Calculated properties

compound  symmetry  system  experiment  functional  remark  surface energy per unit area [J m-2]
monoclinic zirconium dioxide (001) surface  No. 14  5.3 Å thin film  ZrO2 (monoclinic, P21/c): mean surface energy 3.4 J/m² (surface enthalpy, anhydrous surface, averaged over facets, calorimetry on nanoparticles)  DFT (LDA)  doubtful: it includes the strain energy of another functional's geometry  1.56
auric oxide (Au₂O₃)  No. 43  (010) surface, 12.8 Å thin film  -  BLYP  doubtful: it includes the strain energy of another functional's geometry  1.01
dinickel boride (Ni₂B)  No. 140  (101) surface, 8.1 Å thin film  -  WC  doubtful: it includes the strain energy of another functional's geometry  2.62
AlB2-type chromium diboride (11-20) surface  -  4.4 Å thin film  -  CHGNet 0.3.0 (machine-learned potential)  -  1.51